When one impact of a neutral 14.3 eV Xe atom on bare Pt(111) (incident at 45° from the normal, on a line that passes 1.30 Å from Pt at the top and 0.93 Å from Pt at the top, slab at 0 K) is calculated with r²SCAN molecular dynamics (remark: not checked against measurements; one trajectory, not a mean), the KE of reflected Xe is 7.50 eV, the final-to-initial energy ratio of scattered Xe is 52.4 %, the Xe reflection angle (from the surface normal) is 52 degrees and the deflection angle of the reflected Xe from its incoming direction is 85 degrees.